Calculated properties

compound & space group & method & remark & result & measured \\
\hline
cubic Ba2 Ho1 Nb1 O6 & Fm$\bar{3}$m & r2SCAN0 & 4f levels left out & theoretical E$_{g}$ 5.7 eV & - \\
rhombohedral Cu1 F6 Li3 & R$\bar{3}$ & HSE06 & - & theoretical minimum vertical gap between the valence and conduction bands 4.11 eV & - \\
orthorhombic Ca1 Ge2 Ni1 & Cmcm & r2SCAN & - & maximum phonon frequency ω$_{max}$ at the Gamma point (no NAC) 276 1/cm; lowest optical phonon frequency 82 1/cm; phonon ω$_{rms}$ 174.3 1/cm & - \\
Cs3TmS3 & C2/m & full matrix elements in PBEsol, on HSE06's bands & - & hole mobility calculated with full matrix elements 0.8 cm² V⁻¹ s⁻¹ & - \\
rhombohedral Bi1 Sc1 Te3 & R3m & r2SCAN & - & EPC constant λ at an n-type doping level of 0.05 electrons/atom (r2SCAN) 0.23; r2SCAN logarithmically averaged phonon energy ħω_log with 0.05 added electrons per atom 9.6 meV; r2SCAN superconducting transition temperature from anisotropic theory with 0.05 added electrons per atom 0.0 K; r2SCAN-calculated critical temperature for superconductivity at an electron doping level of 0.05 per atom 0.0 K & - \\
monoclinic Hf1 Se4 Te1 & P2/m & strained cells' levels (r2SCAN, without spin-orbit coupling) & - & DP constant for holes 2.7 eV & - \\
GeS2 & P63mc & optB86b-vdW & - & formation energy from the elements -0.3 eV/atom & GeS2 (phase not stated): formation enthalpy -125.4 kJ/mol (298 K) \\
rhombohedral Ba3 O6 Se1 & R$\bar{3}$ & HSEsol & - & theoretical E$_{g}$ 5.0 eV & - \\
tetragonal Ca1 Pr2 Si2 & P4/mbm & r2SCAN & - & r2SCAN square-wire resistivity ρ (w = 8 nm, T = 300 K) 85.4 μΩ cm & - \\
cubic Bi1 Rh1 Se1 & P2$_{1}$3 & HSE06 & - & theoretical E$_{g}$ 0.7 eV & - \\
cubic Cd1 I8 Na6(110) & Fm$\bar{3}$m & r2SCAN & - & specific surface energy 0.2 J/m² & - \\
orthorhombic C1 Hf3 N2(103) & Immm & r2SCAN & - & work function φ 2.4 eV & - \\